Computed values

Crystal & Symmetry & System & Functional & Remark & Result \\
\hline
Zr4NbN4 & I4/m & neutral Zr-on-Nb antisite, 36-atom cell & PBEsol & - & DOS within ~0.4 eV of EF 0.365 states/eV per atom \\
Ni2Si2Zr & I4/mmm & Zn on the Ni site, 1 in 10 & r2SCAN+rVV10 & - & DOS within ~0.4 eV of EF 0.479 states/eV per atom \\
Ge3MnRu4 & I4/mmm & Al on the Ge site (14-fold site), 1 in 12 & r2SCAN & - & DOS within ~0.4 eV of EF 0.435 states/eV per atom; net spin magnetization integrated over the cell 0.021 μ_B; largest local magnetic moment (spin contribution) 3.432 μ_B \\
In2Ir3Zr2 & R-3m & neutral Zr vacancy, 28-atom cell & HSE12s & - & DOS within ~0.4 eV of EF 0.348 states/eV per atom \\
Hf2TiNi4Ge4 & Immm & neutral Hf vacancy, 33-atom cell & r2SCAN+rVV10 & - & DOS within ~0.4 eV of EF 0.507 states/eV per atom \\
L12 AuCu3 & - & Mg on the Cu site, 16.7% Mg & PBEsol & - & DOS within ~0.4 eV of EF 0.302 states/eV per atom \\
AuNi4Tm & F-43m & - & HSE06 & doubtful: the cells may be in different spin or electronic states, so their differences needn't come from the stated change & DOS within ~0.4 eV of EF 0.770 states/eV per atom; spin polarisation of the electronic states near the Fermi level -76.97 %; largest local magnetic moment (spin contribution) 1.712 μ_B \\
BaO3W & Pm-3m & - & PBEsol & - & DOS within ~0.4 eV of EF 0.340 states/eV per atom \\
Pt3NiCuAl7 & Amm2 & neutral Al vacancy (site 3 of 5), 24-atom cell & PBEsol & - & DOS within ~0.4 eV of EF 0.514 states/eV per atom \\
β1-Cu3Al & Fm-3m & Mn substituting for Al, 1 in 8 & r2SCAN & - & DOS within ~0.4 eV of EF 0.275 states/eV per atom; spin polarisation of the electronic states near the Fermi level -5.43 %; net spin magnetization integrated over the cell 4.399 μ_B; largest local magnetic moment (spin contribution) 4.100 μ_B \\
Fe4Pt3Ni & C2/m & Co substituting for Pt (next to 8 Fe, 2 Ni and 2 Pt), 16.7% Co & HSE12s & doubtful: the cells may be in different spin or electronic states, so their differences needn't come from the stated change & DOS within ~0.4 eV of EF 0.308 states/eV per atom; spin polarisation of the electronic states near the Fermi level -43.00 %; net spin magnetization integrated over the cell 31.66 μ_B; largest local magnetic moment (spin contribution) 3.653 μ_B \\
BPt2Sr & P3212 & N on the B site, 1 in 9 & r2SCAN+SOC & - & DOS within ~0.4 eV of EF 0.315 states/eV per atom \\
MnPd5 & Amm2 & neutral Pd vacancy (site 1 of 3), 36-atom cell & PBEsol & - & DOS within ~0.4 eV of EF 1.213 states/eV per atom; spin polarisation of the electronic states near the Fermi level -0.86 %; net spin magnetization integrated over the cell 0.167 μ_B; largest local magnetic moment (spin contribution) 3.957 μ_B \\
AlCTa2 MAX phase & P63/mmc & Co on the Al site, 1 in 8 & PBEsol & - & DOS within ~0.4 eV of EF 0.404 states/eV per atom; spin polarisation of the electronic states near the Fermi level -6.17 %; net spin magnetization integrated over the cell 1.309 μ_B; largest local magnetic moment (spin contribution) 1.129 μ_B \\
Au2Sr3 & R-3 & - & r2SCAN & - & DOS within ~0.4 eV of EF 0.664 states/eV per atom \\
La2Pt2Y & P4/mbm & neutral Pt vacancy, 30-atom cell & HSE06 & - & DOS within ~0.4 eV of EF 0.818 states/eV per atom \\